Calculated properties

DFT-PBE gives the (110) surface plane of HfSiO<sub>4</sub> (hafnium orthosilicate) in No. 216 (thickness t = 8.7 Å) an ionization energy of 5.89 eV.
SevenNet-0 (machine-learned potential) predicts that GaAlAsP in No. 24 has a volume of 22.2 Å³ per atom.
rev-vdW-DF2 predicts that Cd<sub>3</sub>Br<sub>4</sub>Cl<sub>2</sub> in No. 2 has a formation energy of -1.13 eV per atom.
PBEsol+D3(BJ) gives I substituting for Se (I<sub>Se</sub>) (site 1 of 2) in LiGaSe<sub>2</sub> (LGSe) in No. 33 (1 in every 16 substituted) a net spin moment of the cell of 0.926 μB and a largest spin moment on one atom of 0.256 μB.
DFT (LDA) gives a neutral Cl vacancy in CsKTeCl6 in F-43m (36-atom cell, from the pure elements) (remark: doubtful: it includes the strain energy of another functional's geometry) a formation energy of 1.99 eV.
DFT-PBE predicts that a sheet of GaS has an electron affinity of 3.82 eV.
DFT-PBE predicts that TaNbN<sub>2</sub> in No. 25 has a density of states within about 0.4 eV of the Fermi level of 0.090 states/eV per atom.
DFT-PBE predicts that the (001) surface of ZrSi2 in Cmcm (3.7 Å film) has a density of states within about 0.2 eV of the Fermi level of 0.562 states/eV per atom.